We ran HSE on Bi substituting for Al in ScAl7N8 (space group Cm) (chemically ordered alloy, 2a site, 4 N neighbors, mean bond length 1.91 Å) and found that its Bi–N nearest-neighbour bond length for charge -1 is 2.28 angstrom, its Δr(Bi) from the lattice site, q = -1 is 0.23 angstrom, its Bi–N nearest-neighbour bond length for charge -2 is 2.32 angstrom and its Δr(Bi) from the lattice site, q = -2 is 0.37 angstrom. When Bi on B's site in Al7BN8 (space group Cm) (an ordered alloy) is calculated with DD-RSH-CAM (remark: this charge state isn't settled), the Bi–N nearest-neighbour bond length for charge +2 is 2.08 angstrom, the Δr(Bi) from the lattice site, q = +2 is 0.08 angstrom, the Bi–N nearest-neighbour bond length for charge +1 is 2.17 angstrom, the Δr(Bi) from the lattice site, q = +1 is 0.11 angstrom, the Bi–N nearest-neighbour bond length for charge 0 is 2.25 angstrom and the Δr(Bi) from the lattice site, q = 0 is 0.13 angstrom.